Simulation summary

Within r2SCAN ΔSCF, an In atom (with a share of the trapped electrons; neighbours O at 2.18, 2.23, 2.28 and 2.38 Å; nearest metal Zn at 2.57 Å; 1.72 Å from the defect) at an O vacancy holding one H (charge -1; as H on metal; the missing O was bonded to 3 In and 1 Zn; nearest metals In at 1.7 Å, Zn at 2.0 Å, In at 2.5 Å, In at 2.7 Å and In at 2.8 Å) in low-density amorphous InGaZnO<sub>4</sub> (5.53 g/cm³) (remark: not checked against measurements; a learned potential made the glass; it may ionize in a larger cell; metals trap two of the electrons, and in HSE06 such forms are almost never as stable as charge +1; without the cell's charged background, about 0.2 eV higher per unit of positive charge) is found to have a ΔBE(In 3d) relative to the In mean in the defect-free film of -0.63 eV.
An In atom (with a share of the trapped electrons; neighbours O at 2.22, 2.22, 2.24 and 2.24 Å; nearest metal In at 2.75 Å; 3.97 Å from the defect) at interstitial H (charge -1; as a hydroxyl; nearest metals Zn at 2.6 Å, In at 2.6 Å, Zn at 3.0 Å, In at 3.0 Å and In at 3.2 Å) in amorphous indium gallium zinc oxide with an atomic ratio of In:Ga:Zn = 5:1:3 was studied in r2SCAN ΔSCF (remark: not checked against measurements; a learned potential made the glass; it may ionize in a larger cell; metals trap two of the electrons, and in HSE06 such forms are almost never as stable as charge +1; includes a lasting rearrangement of the glass; without the cell's charged background, about 0.2 eV higher per unit of positive charge), where its ΔBE(In 3d) relative to the In mean in the defect-free film equals -0.33 eV.